DFT results

1. NiZnAs (P4/nmm), (001) surface, 5.5 Å film: HSE06 computed energy gap 0.00 eV
2. Sc$_3$AsTe$_2$ (C2/c, #15), (010) face, d$_{slab}$ = 12.0 Å: HSE06 computed energy gap 0.00 eV
3. MgMnZn$_6$ (Amm2, #38): PBEsol computed energy gap 0.00 eV
4. CaMgS$_2$ (Cmcm, #63): rev-vdW-DF2 computed energy gap 2.90 eV
5. Cu2Pd3O8 (Imm2): HSE06 computed energy gap 0.00 eV
6. VCoPtPd (I-4m2, #119), (100) face, d$_{slab}$ = 5.6 Å: PBEsol+DMFT computed energy gap 0.00 eV
7. Cd$_2$HgSeTe$_2$ (Cmc2$_1$, #36): PBEsol+D3 computed energy gap 0.19 eV
8. D023 MgAg$_3$ (I4/mmm, #139), (100) face, d$_{slab}$ = 4.1 Å: HSE06 computed energy gap 0.00 eV
9. In$_5$As$_4$Sb (Imm2, #44), (100) face, d$_{slab}$ = 4.4 Å: PBEsol computed energy gap 1.39 eV
10. AgAl (Pm-3m, #221): r²SCAN computed energy gap 0.00 eV
11. Zr3RhNi2Ga3 (P-62m): HISS computed energy gap 0.00 eV
12. Li$_2$SrAsH (Cmcm, #63), (100) face, d$_{slab}$ = 8.4 Å: HSE06 computed energy gap 2.07 eV
13. SrPd$_4$Si$_2$ (P4$_2$/mnm, #136), (001) face, d$_{slab}$ = 9.4 Å: HSE06 computed energy gap 0.00 eV
14. CaLaNiCu (Amm2, #38), (010) face, d$_{slab}$ = 7.9 Å: HSE06 computed energy gap 0.00 eV
15. YPd$_2$Zn$_4$ (P4$_2$/mnm, #136), (100) face, d$_{slab}$ = 11.0 Å: HISS computed energy gap 0.00 eV
16. Ti4Rh2Pt2Cu3AgAl4 (I-42m): r2SCAN+SOC computed energy gap 0.00 eV
17. La4PS3 (I4/mmm): vdW-DF3-opt1 computed energy gap 0.00 eV
18. VGaO2 (R-3m), (11-20) surface, 6.9 Å film: HSE06 computed energy gap 0.00 eV
19. HfTi$_4$C$_5$ (I4/m, #87), (001) face, d$_{slab}$ = 8.7 Å: r2SCAN+D3(BJ)+SOC computed energy gap 0.00 eV
20. MgCd$_5$Te$_6$ (Cm, #8), (010) face, d$_{slab}$ = 6.9 Å: r2SCAN+D3(BJ)-ATM computed energy gap 2.11 eV
21. InGa$_2$Al$_2$P$_5$ (I-4m2, #119): r2SCAN+D3(BJ) computed energy gap 1.65 eV
22. tetragonal YOCl, (100) face, d$_{slab}$ = 7.7 Å: optB88-vdW computed energy gap 4.50 eV
23. Si$_2$Te$_2$I (P-1, #2): LDA (remark: doubtful: the cells may differ in a second way, such as a distortion that only some of them made, so their differences needn't come from the stated change) computed energy gap 1.21 eV
24. LaZnGe$_2$ (Cmcm, #63): MS-B86bl computed energy gap 0.00 eV